With r2SCAN, we obtain for interstitial H near the interface of SiO2 on Si(110) (5.2 Å into the amorphous SiO2 from interface 2, bonded to 1 O at charge +1, bonded to 1 Si at charge -1, Fermi level at the VBM of Si, against H2 molecules) (remark: one site in one model; a lower state of another sort isn't counted; not checked against measurements) a defect formation energy in charge state 0 of 2.30 eV.
Calculations on Cu_i in GaP (charge +1, defect conc. 1E20 cm-3, w/o free-carrier scattering) with PBEsol (partly with r2SCAN force constants) + T-matrix and Boltzmann transport (remark: the same calculation in r2SCAN missed its lab check on dopants that give free carriers; the defect's scattering is probably a little low; may not be converged in the phonon mesh) yield a κL (300 K, massless defect, IFC perturbation only) of 57.6 W m-1 K-1.
Calculations on H2 adsorbed on hydroxylated bixbyite In2O3(111), with 3.4 bridging OH per nm² (coverage 0.56 per nm², intact) with HSE06-D3//r2SCAN+rVV10 (remark: not checked against measurements) yield an adsorption energy (negative if bound) of -0.13 eV.
With HSE06, we obtain for an adatom of In on free-standing monolayer InSe (remark: depends on the cell's size; not checked against measurements) a charge-neutral formation energy relative to the elemental solid of In of 1.20 eV, an E_f (q = 0, In-rich) of 1.20 eV and an E_f (q = 0, Se-rich) of 2.49 eV.
Calculations on C on O's site next to interstitial H in monoclinic ZrO2 (space group P21/c) (charge +3, at a 3-fold site of O, C1 symmetry, local vibrational mode: the 3rd highest of 5, a bend or wag of H across its bond to C) with r2SCAN yield a kinetic energy distribution (KED) fraction for the H atom in the defect of 0.75, a kinetic energy distribution (KED) fraction for the C atom in the defect of 0.16, a modal KE fraction (O neighbour, 1.46 Å from defect C) of 0.06 and a modal KE fraction (O neighbour, 1.44 Å from defect C) of 0.02.
Calculations on tetragonal (P42/nmc) HfO2 with Gd on 6.25% of the cation sites, Ti on 3.12% of the cation sites and compensating vacancies on 1.56% of the O sites (stress-free, one quasi-random Hf29Gd2TiO63 cell) with PBEsol (remark: the same calculation in r2SCAN+rVV10 missed its lab check) yield an orientationally averaged static dielectric constant, clamped cell of 42.0, a lowest eigenvalue of the clamped static dielectric tensor of 22.3, a middle eigenvalue of the static dielectric tensor at fixed strain of 48.8 and an ε_max^S (static, largest principal value) of 54.8.
Calculations on one CO2 molecule in amorphous carbon-doped silicon oxide (SiCOH) with a methyl/Si molar ratio of two thirds (represented by Si27C18O45H54) (diffusion bottleneck in a single cell, its center 1.99 Å from the closest atom of the guest-free glass, closest contact d(O–H) = 2.29 Å) with r2SCAN+rVV10 (remark: not checked against measurements; the glass is a bond-switching model; one of the path's saddles is unconfirmed, so the barrier may be too low; a lower path may be missing) yield a gas permeation barrier, taken as the maximum insertion energy along the easiest path through the glass with respect to the free gas of -0.03 eV, a percolation barrier for diffusion through the glass, measured from the deepest site of 0.38 eV and a zero-point energy correction to the permeation barrier of 0.03 eV.
With rev-vdW-DF2, we obtain for In_3 on α-cristobalite SiO2(101) with 4.9 F/nm² (unreacted with the surface) (remark: the same calculation in r2SCAN+rVV10 missed its lab check; rests on an intact structure that is metastable against reacting with the surface; the flat form isn't level) an energy of the heaped or upright form less the flat-lying form of 0.00 eV.
With optB88-vdW//rev-vdW-DF2, we obtain for Si-terminated hexagonal MoSi2(10-11) covered with atomic iodine (cell cross-section 1.07 nm^2) (remark: not checked against measurements; the surface itself rearranges) an adlayer formation energy per adsorbate at 7.5/nm², with gas-phase I2 as the reference state of -1.13 eV and an adlayer formation energy per adsorbate at 8.4/nm², with gas-phase I2 as the reference state of -1.03 eV.
With r2SCAN with a full core hole, we obtain for an O atom (neighbours Ga at 1.80 Å (which has 4 O), Ga at 1.85 Å (4 O), Zn at 2.06 Å (4 O); 3.22 Å from the defect) at an O vacancy (charge +2; the missing O was bonded to 2 Ga and 1 Zn; nearest metals Ga at 1.8 Å, Zn at 2.0 Å, Ga at 2.7 Å, Zn at 3.0 Å and Zn at 3.5 Å) in amorphous In-Ga-Zn oxide (In:Ga:Zn = 1:3:6) (1 eV broadening, energy scale calibrated to ZnO's measured peak) (remark: such values missed their lab check; a learned potential made the glass; includes a lasting rearrangement of the glass) an oxygen K-edge XAS onset (0.25 Mb cross-section threshold) of 532.45 eV, a spectral centroid Ec of the oxygen K-edge absorption in the range 528 to 548 eV of 538.56 eV, an O K-edge XANES peak energy (peak 1 of 2) of 535.1 eV and an O K-edge XAS peak position (peak 2 of 2) of 536.4 eV.
Calculations on the gas-phase dissociative ionization e⁻ + Nb(NtBu)F → Nb(NtBu)⁺ + F + 2 e⁻ with B2GP-PLYP-D3(BJ)//ωB97X-D3(BJ) (remark: not checked against measurements) yield a thermochemical threshold at 0 K of 12.42 eV.
With LAK + Landauer transport, we obtain for S at the (10-12)[1-210] symmetric tilt grain boundary in hcp Ru (substituting for Ru, 5.84 solute atoms per nm²) (remark: the same calculation in r2SCAN missed its lab check on pure metals' clean boundaries; may not be converged) an excess specific resistance relative to the clean boundary of -0.060 fΩ m², a resistance-area product of 0.490 fΩ m², an average electron reflection coefficient of 46.1 % and an area-normalised Landauer conductance, G/A of 0.9410 ×10¹⁵ S/m².
With r2SCAN, we obtain for wz-AlN with a cation-site Sc concentration of 8.33% ((0001) film, -3% epitaxial strain, one Al44Sc4N48 SQS supercell, single-domain state) (remark: not checked against measurements) a stiffness matrix element C11 of 427 GPa, a stiffness matrix element C12 of 181 GPa, a stiffness matrix element C13 of 122 GPa, a stiffness matrix element C33 of 417 GPa and a stiffness matrix element C44 of 100 GPa.
With RPBE//rev-vdW-DF2, we obtain for the reaction Mo(N(CH3)2)4(g) + 20/3 O3(g) → Mo(s) + 8 CO2(g) + 12 H2(g) + 4 NO(g) (remark: this method missed its lab check, putting depositions too far uphill) an electronic reaction energy ΔEr of -35.48 eV, a thermodynamic driving force as ΔG of reaction at 200 °C, each gas at 1 bar of -47.64 eV, a thermodynamic driving force as ΔG of reaction at 300 °C, each gas at 1 bar of -49.72 eV and a thermodynamic driving force as ΔG of reaction at 400 °C, each gas at 1 bar of -51.81 eV.
Calculations on Co_i in 4H-SiC (space group P63mc) (4H polytype, charge 0, spin 1/2, about Cs symmetry, nucleus: Si with 4 C at 1.87 to 1.99 Å and 1 Co at 2.22 Å, 2.22 Å from the atom with the most spin, mean of 2 alike) with r2SCAN on HSE06 geometries (remark: this charge is never the stable one; the isotropic part lacks core polarization) yield an isotropic HFCC of ²⁹Si of 2.27 MHz and a b(²⁹Si) (A∥ = a + 2b) of -4.75 MHz.
With B2GP-PLYP-D3(BJ)//ωB97X-D3(BJ), we obtain for the gas-phase ion-pair formation e⁻ + InMe(NMe2) → In(NMe2)⁺ + CH3⁻ + e⁻ (remark: not checked against measurements) a thermochemical threshold at 0 K of 7.59 eV.